Simulation summary

compound	symmetry	functional	slope of the HSE06 band gap with pressure [meV per GPa]	HSE06 gap's slope with the logarithm of the volume [eV]
K6CdP2Te	R-3m	HSE06, on r2SCAN's cells	138	-2.28
orthorhombic Ag2SiO3	P212121, No. 19	HSE06, on r2SCAN's cells	-1.0	0.12
trigonal CaCd2P2	P-3m1, No. 164	HSE06, on r2SCAN's cells	62	-3.82